We ran transition-state theory on rev-vdW-DF2//r2SCAN+rVV10 on the reaction O-[C3H9Si]* + Hf(NEtMe)4 → O-Hf(NEtMe)3* + [C3H9Si]NEtMe (Hf(NEtMe)4 = tetrakis(ethylmethylamido)hafnium) at a full inhibitor layer of (dimethylamino)trimethylsilane (bound by SiMe3(NMe2) + H* → SiC3H9* + C2H7N; 2.8 per nm²), less one molecule per cell, on a-SiO2 (4.1 OH/nm²) (1.45 nm² cell, gas at 10 Pa) (remark: not checked against measurements; one patch of a glass that a learned potential made; the slab has a lower form; with estimated vibrations) and found that its base-10 logarithm of the unimolecular rate constant from the adsorbed state in s⁻¹ at 250 °C is -15.8.